With r2SCAN meta-GGA, we obtain for a Ga atom (bonded to 5 O at 1.85 to 2.12 Å) in am-InGaZnO4 (defect-free, quenched sample 3) (remark: such values missed their lab check; a learned potential made the glass) a C_Q (e²qQ/h) of ⁷¹Ga of 16.5 MHz and an asymmetry ηQ of the quadrupole coupling tensor of 0.44.